α-cristobalite SiO2(101) with 4.9 single silanols per nm², reaction O-Ni(acac)* + H2O → O-Ni(OH)* + Hacac (co-reactant's ligand exchange; following O-H* + Ni(acac)2 → O-Ni(acac)* + Hacac; the grafted Ni is bonded to one O and one OH of the surface), 1.63 nm² cell / r2SCAN+rVV10 (remark: the saddle may be that of another motion) / TS distance between the Ni and O atoms that become bonded: 1.98 Å / distance between H and O at the transition state, the shorter of two bonds the reaction forms: 0.97 Å / distance between H and O at the transition state, the longer of two bonds the reaction forms: 1.31 Å / TS bond length of the shorter of the two O–H bonds that are cleaved: 1.11 Å / transition-state interatomic distance of the O–H bond broken in the reaction, larger of two values: 4.21 Å / TS bond length of the shorter of the two Ni–O bonds that are cleaved: 1.99 Å